CsAuS (space group Cmcm) by derived from G0W0 from HSE06 -> G0W0 correction to the HSE06 band gap 0.94 eV
Cs2Ge2O3 (space group I213) by derived from G0W0 from HSE06 -> G0W0 correction to the HSE06 band gap 1.15 eV
β-strontium cyanamide, start: HSE06 by derived from G0W0 from HSE06 -> G0W0 correction to the HSE06 band gap 1.45 eV
K4Ca2Sb2Te (space group I4/mmm), start: HSE06 by derived from G0W0 from HSE06 -> G0W0 correction to the HSE06 band gap 0.65 eV
Th2IBrCl6 (space group C2), start: HSE06 by derived from G0W0 from HSE06 -> G0W0 correction to the HSE06 band gap 1.62 eV
Ba4PdH2F6 (space group I4/mmm) by derived from G0W0 from HSE06 -> G0W0 correction to the HSE06 band gap 0.78 eV
NbLiRb2S4 (space group Fddd), start: HSE06 by derived from G0W0 from HSE06 -> G0W0 correction to the HSE06 band gap 1.13 eV
double perovskite InBa2SbO6 by derived from G0W0 from HSE06 -> G0W0 correction to the HSE06 band gap 0.95 eV
trigonal cesium nonachlorodibismuthate, start: HSE06 by derived from G0W0 from HSE06 -> G0W0 correction to the HSE06 band gap 1.42 eV
Li4O3 (space group R-3m) by derived from G0W0 from HSE06 -> G0W0 correction to the HSE06 band gap 2.42 eV
Ta4O7Cl5 (space group Cmmm), start: HSE06 by derived from G0W0 from HSE06 -> G0W0 correction to the HSE06 band gap 1.22 eV
ZnK2Te2 (space group I4/mmm), start: HSE06 by derived from G0W0 from HSE06 -> G0W0 correction to the HSE06 band gap 1.46 eV
PtK2C2 (space group P-3m1) by derived from G0W0 from HSE06 -> G0W0 correction to the HSE06 band gap 0.89 eV
rubidium peroxide (space group Immm), start: HSE06 by derived from G0W0 from HSE06 -> G0W0 correction to the HSE06 band gap 1.64 eV
BaH2 (space group P63/mmc), start: HSE06 by derived from G0W0 from HSE06 -> G0W0 correction to the HSE06 band gap 1.11 eV
Ba5S3H2F10 (space group P1), start: HSE06 by derived from G0W0 from HSE06 -> G0W0 correction to the HSE06 band gap 1.52 eV